GaY2Ge in Amm2 by PET-MAD-S 1.6 (machine-learned potential) → formation energy per atom -0.92 eV atom⁻¹
Zn3CdBe4Te8 in P3m1 by PET-MAD-S 1.6 (machine-learned potential) → atomic volume 26.4 Å3/atom
InCoO4 in P21/c, in the IrInO4 lattice by PBEsol+DMFT → largest local d moment surviving at long times in the paramagnet 2.015 μB, maximum instantaneous local moment of a d shell 2.393 μB
TiMo2Pt in P42/mmc by MACE-MPA-0 (machine-learned potential) → formation energy per atom -0.34 eV atom⁻¹
Sr4N2Se in Cmcm by PET-OMat-S (machine-learned potential) → incompressibility 48 GPa
AgTiZr2 in P4/mmm by HSE → atomic volume 20.2 Å3/atom
SrNiAgGa in R3m, on the lattice of SrNiCuGa by LDA (VWN) → DOS within ~0.2 eV of EF 0.528 states/eV per atom, average Fermi velocity 5.898 10⁵ m/s
Zr2W3Al in R-3m by r²SCAN → crystal density 11.62 g/cm3, mean nearest-neighbour (NN) spacing 2.808 angstrom, unit cell dimension a 5.279 angstrom, c 13.52 angstrom, average distance from the W site to its 12 nearest neighbors 2.911 angstrom
ordered Sn0.2Si0.8 in Imm2 by GFN1-xTB (tight binding) → atomic volume 23.6 Å3/atom
TiSiO4 in Cmmm by GGA-PBEsol → electron band mass 0.82 m0
LiO2Cl in C2/c by AFQMC → cohesive energy per atom 2.864 eV atom⁻¹
TaMo5 in P2/m, -1% uniaxial strain along [100] by r²SCAN → maximum first-shell Ta–neighbour separation r_max 2.767 angstrom, average transverse strain 0.326 %
Ga2AgV in P4/mmm by r²SCAN → crystal density 8.209 g/cm3, mean nearest-neighbour (NN) spacing 2.694 angstrom, unit cell dimension a 2.722 angstrom, c 8.140 angstrom, average distance from the Ga site to its 12 nearest neighbors 2.777 angstrom
ordered Rb0.5Li0.5Br in Immm, at a pressure of 6 GPa by GGA-PBEsol → lowest zone-centre optic mode frequency (negative when imaginary) 51.00 cm⁻¹, mean clamped-ion dielectric constant 3.185, orientationally averaged refractive index in the long-wavelength limit 1.785
AuAg2RbS2 in C2/m, biaxial ε∥ = -1.6%, (010) plane by GGA-PBEsol → strain energy per atom 1.102 meV per atom, average in-plane stress (σxx + σyy)/2 (tensile > 0) -0.403 GPa
Al4CdMgO8 in F-43m by GGA-PBEsol → atomic volume 10.0 Å3/atom